Computed values

ωB97X-D3(BJ) gives gaseous VO(OMe)2⁺ (singlet, cation of: dimethoxooxovanadium) a zero-point energy of 2.412 eV.